Computed values

According to r²SCAN, AuCd2Ga (space group R3m) has a ΔHf of -0.03 eV per atom.
According to WC, NbMoGe4 (space group C2/m) (remark: doubtful: it includes the strain energy of another functional's geometry) has a ΔHf of -0.30 eV per atom.
According to r²SCAN, Zr4Ru (space group I4/m) (remark: without LO-TO splitting) has a highest-frequency Γ mode without LO–TO splitting of 208 1/cm.
At the MACE-MPA-0+D3(BJ) (machine-learned potential) level, IBrCl2 (space group P-1) (at 4 GPa) shows a lowest zone-center optical phonon frequency (negative if imaginary) of 54.89 1/cm.
According to r²SCAN, Au3Cu5 (space group Cmmm) (-1.2% biaxial strain parallel to (001)) has a first-shell Cu bond distance (max.) of 2.727 Å and a relative change in the (001) interplanar spacing of 1.705 %.
At the GGA-PBEsol level, MgCu4Sn (space group F-43m) shows a ΔHf of -0.15 eV per atom.
According to HSE, ordered Cd0.2Hg0.4Zn0.4Se (space group Imm2) has a calculated min. direct gap of 0.871 eV.
At the LDA level, ordered Ga0.25Al0.75N (space group Pmn21) (remark: doubtful: it includes the strain energy of another functional's geometry) shows a ΔHf of -1.54 eV per atom.
At the r²SCAN level, Na2GeMoN4 (space group I-4) (uniaxial strain ∥ [001]: +1.6%) shows an average lateral strain of -0.568 %.
At the bond-order (force field) level, wurtzite zinc telluride (space group P63mc) (+4.5% [0001] uniaxial strain, lateral dimensions fixed) shows an E_strained − E_unstrained of 14.47 meV atom⁻¹ and a longitudinal stress in uniaxial tension (+) or compression (−) of 3.463 GPa.
According to PET-OMat-S (machine-learned potential), ordered Sc2P0.5As0.5Bi (space group P2/m) (remark: without LO-TO splitting) has a highest-frequency Γ mode without LO–TO splitting of 291 1/cm.
According to LDA, TiTa2Ge6 (space group C222) has a DOS near EF (about ±0.4 eV) of 0.320 states/eV per atom.
As measured, LiH (Fm-3m) has a bulk modulus of 36 GPa (NaCl). According to GGA-PBEsol, LiH (lithium hydride) (space group Fm-3m) has a bulk elastic modulus of 37 GPa.
At the MACE-MPA-0 (machine-learned potential) level, Sr9Te2Se (space group C2/m) (fixed Ba9Te2Se cell) shows a lowest zone-center optical phonon frequency (negative if imaginary) of 33.69 1/cm.
In the lab, unstrained LaNbO4 (C2/c) shows a refractive index of 2.105 (at 589 nm, middle principal value). At the GGA-PBEsol level, fergusonite LaNbO4 (space group C2/c) (-1.2% biaxial strain in the (001) plane) shows a lowest zone-center optical phonon frequency (negative if imaginary) of 114.2 1/cm, a ⟨ε∞⟩ of 4.995 and an orientationally averaged refractive index in the long-wavelength limit of 2.235.
According to PBEsol+SOC, RbPbIrH6 (space group P3m1) has a mh* (harmonic average over directions) of 1.415 m_0.
At the GGA-PBEsol level, Ir6SnPb5 (space group R32) shows a ΔHf of 0.22 eV per atom.
At the BEEF-vdW level, ZrNb3C2N2 (space group P3m1) (fixed TaNb3C2N2 cell) shows a calculated energy gap of 0.00 eV.
According to GGA-PBEsol, Sc6AsPS4 (space group C2/m) has a DOS near EF (about ±0.4 eV) of 0.424 states/eV per atom.
At the PET-OMat-S (machine-learned potential) level, ScRuCo2C (space group P4/mmm) (-2% biaxial strain parallel to (001)) (remark: without LO-TO splitting) shows a highest-frequency Γ mode without LO–TO splitting of 620 1/cm.
At the rSCAN level, InB4P4Sb (space group I-4) shows a calculated min. direct gap of 1.774 eV.
At the HSE level, CaGa2Se2Te2 (space group Cccm) shows a calculated energy gap of 1.80 eV.
At the WC level, ordered Mg0.5Zn0.5S0.25Te0.75 (space group Pm) (remark: doubtful: it includes the strain energy of another functional's geometry) shows a ΔHf of -0.64 eV per atom.
According to r²SCAN, Cd3Mg2Se5 (space group R3m) (+3.6% shear strain between [1-100] and [11-20]) has a calculated min. direct gap of 1.440 eV.
In experiments on unstrained GeO2 (rutile, P42/mnm), the highest zone-centre phonon is 870 cm⁻¹ (single crystal, B2g, Raman). At the GGA-PBEsol level, α-cristobalite GeO2 (space group P41212) (+3% biaxial strain in the (110) plane) (remark: without LO-TO splitting) shows a highest-frequency Γ mode without LO–TO splitting of 916 1/cm.
According to r²SCAN, CaTaN2 (space group R-3m) has a DOS near EF (about ±0.2 eV) of 0.318 states/eV per atom and an average vF of 5.987 10⁵ m/s.
According to GGA-PBEsol, Ag3Pt (space group I4/mmm) (remark: without LO-TO splitting) has a highest-frequency Γ mode without LO–TO splitting of 190 1/cm.
According to LAK, SrRu2P2 (space group I4/mmm) has a DOS near EF (about ±0.4 eV) of 0.317 states/eV per atom.
At the PET-OMAD-S (machine-learned potential) level, LaAgMgCd4 (space group P4/mmm) shows a bulk elastic modulus of 52 GPa.
At the PET-OMat-S (machine-learned potential) level, HfTiMoCu (space group F-43m) shows a GH of 56.46 GPa, an E_VRH of 149.7 GPa, a single-crystal elastic constant C11 of 205.3 GPa, a single-crystal elastic constant C12 of 112.2 GPa, a single-crystal elastic constant C44 of 64.23 GPa and a ν_VRH of 0.326.
At the PET-MAD-S 1.6 (machine-learned potential) level, GaNbO4 (gallium niobate) (space group C2/m) (+1.5% biaxial strain parallel to (010)) (remark: without LO-TO splitting) shows a highest-frequency Γ mode without LO–TO splitting of 867 1/cm.
In experiments on unstrained In2O3 (Ia-3), the electronic permittivity is 4.5 and the refractive index is 2.1. According to r²SCAN+D4, In2O3 (space group R-3) (+0.75% shear strain between [11-20] and [1-100]) has a ⟨ε∞⟩ of 4.252 and an orientationally averaged refractive index in the long-wavelength limit of 2.062.